Computed values

ReMoS4, neutral molybdenum-on-rhenium antisite (Mo_{Re}) (site 2 of 2) in a sheet, simulation box of 36 atoms by r2SCAN (remark: doubtful: a missing or small moment may come from starting with too little spin, or none) -> E_vac − E_F 4.58 eV
CaMg2Cu2 (Cmc21), (010) surface, 9.0 Å film by r2SCAN -> E_vac − E_F 3.32 eV
Cu2Pt3 (110) (P4/m, No. 83), 17.2 Å thin film by BEEF-vdW -> E_vac − E_F 5.14 eV
TaAu, (101) film, about 8 Å thick ({221} on the underlying cubic axes), with Pd for the outermost Au by PBEsol -> E_vac − E_F 4.41 eV
Ni2CuIn (I-4m2), (100) surface, 3.7 Å film by r2SCAN -> E_vac − E_F 4.42 eV
Mo5Ag (C2/m), (110) surface, 7.7 Å film by BEEF-vdW -> E_vac − E_F 4.16 eV
Nb2Ti5 (001) (C2/c, No. 15), 5.4 Å thin film by PBEsol (remark: doubtful: the cells may differ in a second way, such as a distortion that only some of them made, so their differences needn't come from the stated change) -> E_vac − E_F 3.63 eV
Al2Ti2Hf, (100)-oriented slab, thickness t ≈ 7 Å (ordered-cell indices) by MS1 -> E_vac − E_F 3.90 eV
Al2Cu4Ag (100) (I4/mmm, No. 139), 6.0 Å thin film by HSE06 (remark: doubtful: the cells may differ in a second way, such as a distortion that only some of them made, so their differences needn't come from the stated change) -> E_vac − E_F 3.88 eV
PtHfSr (100) (P4/nmm, No. 129), 4.7 Å thin film by r2SCAN+SOC -> E_vac − E_F 2.36 eV
MgScCu2, (10-10) film, about 11 Å thick (on the ordered crystal's own axes), with Ag for the outermost Cu by HISS+SOC -> E_vac − E_F 3.86 eV
Cu3Ni7 (110) (C2/m, No. 12), 10.1 Å thin film by LDA -> E_vac − E_F 4.86 eV